Calculated properties

Pt5NaGe2 in #71 by r2SCAN meta-GGA → interband ε2 (3 eV) 12, interband ε2 (5 eV) 5.5
Lu2GeO5 in Pnma by HSE06 hybrid DFT → calculated least direct gap 5.55 eV, calculated band gap with spin-orbit coupling 5.20 eV
Sn2Ca2S5 in #36 by r2SCAN+rVV10 → electrons per atom (filled shells, Sn 5s) 1.5, band centre from the valence band top (filled shells, Sn 5s) -6.57 eV, electrons per atom (filled shells, Sn 5p) 1.9, electrons per atom (filled shells, S 3p) 4.9, band centre from the valence band top (filled shells, S 3p) -2.43 eV
C9H7ClN2S2 in P21 by r2SCAN+rVV10 → electrons per atom (filled shells, C 2p) 2.7, band centre from the valence band top (filled shells, C 2p) -5.42 eV, electrons per atom (filled shells, H 1s) 0.7, band centre from the valence band top (filled shells, H 1s) -6.10 eV, electrons per atom (filled shells, N 2p) 3.5, band centre from the valence band top (filled shells, N 2p) -3.85 eV